r2SCAN gives Cu substituting for Zn (site 5 of 5) in Mg2Zn5S6Se (R3m) (1 in 15) a lattice parameter a of 3.883 Å, a cell length c of 66.93 Å, an average distance from the dopant site to its 4 nearest neighbors of 2.321 Å and an atomic volume change ΔΩ/Ω0 of -0.427 %.

r2SCAN gives Bi incorporated on the Se sublattice (Bi_{Se}) in a sheet of MgPSe3 (1 out of 24) (remark: doubtful) an E_vac − E_VBM of 5.6 eV.

MS-B86bl gives the (11-20) surface of SnGe3 (R-3) (10.3 Å film) a DOS within ~0.2 eV of EF of 0.340 states/eV per atom.

r2SCAN gives a (1 1 0) slab of Sn2InAg (P4/mmm) (t_film = 9.3 Å) an average nearest-neighbour interatomic distance of 2.975 Å, a slab thickness between the outermost nuclei of 7.517 Å and a separation of the closest pair of atoms of 2.847 Å.

HSE06 gives La4Pt (I4/m) a DOS within ~0.4 eV of EF of 1.031 states/eV per atom.

DD-r2SCANH predicts that B8P6SbAs (Amm2) has a theoretical energy gap of 1.7 eV.

PBEsol gives Si incorporated on the As sublattice (Si_{As}) in InAsS (P2_1/m) (1 out of 8) (remark: doubtful) a substitution energy of 0.6 eV.

r2SCAN predicts that Sn3NiPd2La3 (P31m) has a DOS within ~0.4 eV of EF of 0.367 states/eV per atom.

r2SCAN gives a neutral B vacancy (site 2 of 3) in URuB4 (Cmmm) (24-atom cell) a DOS within ~0.4 eV of EF of 0.617 states/eV per atom, a DOS spin polarization near EF of 46.75 %, a total spin magnetic moment of the cell of 6.85 Bohr magnetons and a largest local magnetic moment (spin contribution) of 1.510 Bohr magnetons.

PBEsol gives a (10-10) slab of Sn3Mg6Ba2 (P-62m) (t_film = 15.1 Å) a DOS within ~0.2 eV of EF of 0.374 states/eV per atom.

PBEsol gives a neutral O vacancy defect (Vac_{O}) in TaFeSr2O6 (Fm-3m) (30-site supercell) (remark: not the ground state) a DOS within ~0.4 eV of EF of 0.262 states/eV per atom, a DOS spin polarization near EF of -83.41 %, a total spin magnetic moment of the cell of 12.98 Bohr magnetons and a largest local magnetic moment (spin contribution) of 3.688 Bohr magnetons.

WC gives a (1 1 0) slab of SnIn2Se (I-42d) (t_film = 4.5 Å) an E_vac − E_VBM of 4.7 eV.

HSE06 predicts that a neutral Te vacancy (site 5 of 5) in MgZn5SeTe5 (P3m1) (36-atom cell, from the pure elements) (remark: doubtful: it includes the strain energy of another functional's geometry) has an E_f of 3.4 eV.

HSE06 gives InCuMg4 (C2/c) a theoretical energy gap of 0.0 eV.

PET-OMat-S (machine-learned potential) gives Fe incorporated on the In sublattice (Fe_{In}) in B1 InN (1 out of 16) a substitution energy of 1.4 eV.

PBEsol predicts that a (1 1 0) slab of AlFeCrHf (F-43m) (t_film = 8.6 Å) has a largest local magnetic moment (spin contribution) of 2.783 Bohr magnetons.